DFT results

r²SCAN+U gives Ba2 Ni1 O6 Re1 (Fm-3m, no. 225) a n(Ba 5p) per atom summed over filled states of 5.9, a centre of gravity of the occupied Ba 5p states with respect to the Fermi energy of -12.64 eV, a n(Ni 3d) per atom summed over filled states of 8.1, a centre of gravity of the occupied Ni 3d states with respect to the Fermi energy of -5.22 eV, a n(Re 5d) per atom summed over filled states of 4.0 and a centre of gravity of the occupied Re 5d states with respect to the Fermi energy of -6.20 eV. DFT (r2SCAN) gives Co3 Ir12 Rh1 (P4/mmm, no. 123) a n(Co 3d) per atom summed over filled states of 7.6, a centre of gravity of the occupied Co 3d states with respect to the Fermi energy of -2.88 eV, a n(Rh 4d) per atom summed over filled states of 8.1, a centre of gravity of the occupied Rh 4d states with respect to the Fermi energy of -3.71 eV, a n(Ir 5d) per atom summed over filled states of 7.9 and a centre of gravity of the occupied Ir 5d states with respect to the Fermi energy of -3.71 eV. DFT (r2SCAN) predicts that Ce1 O6 Sr2 Zr1 (P2_1/c, no. 14) has a n(O 2p) per atom summed over filled states of 5.0 and an occupied O 2p band center relative to the valence band maximum of -1.33 eV. DFT (r2SCAN) gives Sr3PbF8 (I4/mmm) a n(Pb 6s) per atom summed over filled states of 1.9, an occupied Pb 6s band center relative to the valence band maximum of -4.26 eV, a n(Pb 6p) per atom summed over filled states of 0.7, an occupied Pb 6p band center relative to the valence band maximum of -3.27 eV, a n(F 2p) per atom summed over filled states of 5.7 and an occupied F 2p band center relative to the valence band maximum of -2.40 eV.